Calculated properties

Task: estimate the Boltzmann equation in r2SCAN result for ZnAl2GeN4 (I-42m).
Answer: wave-like tunneling fraction of the lattice thermal conductivity at room temperature from the Boltzmann transport equation with r2SCAN 0.00 %, κL,max/κL,min at room temperature (r2SCAN, BTE) 1.11, r2SCAN BTE phonon thermal conductivity κph in the direction of poorest heat conduction at room temperature 73.65 W/mK, average frequency-normalised phonon linewidth at room temperature (Boltzmann transport, r2SCAN) 0.40 % and average lattice thermal conductivity at room temperature (r2SCAN) 79.28 W/mK

Q: What does at 0 K, the Pockels tensor give for (C2H7ON4)(C2N3) (C2/c)?
A: The maximum rij^S is 0.00 pm/V, the maximum clamped electro-optic figure of merit n³r/ε (ε along the field) is 0.00 pm/V and the maximum clamped electro-optic figure of merit n³r is 0.00 pm/V.